Calculated properties

r2SCAN+SOC predicts that the ZnAg4Au5(110) surface in P4/mmm (8.1-Å-thick slab) has a computed E_gap of 0.0 eV.